We ran r2SCAN+rVV10 on the reaction Al(CH3)3(g) + H* → Al(CH3)2* + CH4(g) (exchange with a surface group; the two bonds swap partners) at a surface Si atom at a step's edge on H-covered 4H-SiC(000-1) with bilayer steps (2.62 nm² cell) and found that its Al-Si distance at the transition state (a bond that the reaction forms) is 2.75 Å, its C-H distance at the transition state (a bond that the reaction forms) is 1.54 Å, its Al-C distance at the transition state (a bond that the reaction breaks) is 2.14 Å, its Si-H distance at the transition state (a bond that the reaction breaks) is 2.01 Å and its lower bound on the transition state's imaginary frequency is 1263 cm-1.
When the reaction AlCl3(g) → AlCl2* + Cl* (dissociative adsorption) at two bonded surface atoms (bare Si and bare Si) on otherwise H-terminated Si(110) (lateral cell area of 1.25 nm²) is calculated with r2SCAN+rVV10 (remark: the saddle covers only a later part of the step), the Al-Si distance at the transition state (a bond that the reaction forms) is 2.43 Å, the Cl-Si distance at the transition state (a bond that the reaction forms) is 2.13 Å, the Al-Cl distance at the transition state (a bond that the reaction breaks) is 3.16 Å and the lower bound on the transition state's imaginary frequency is 40 cm-1.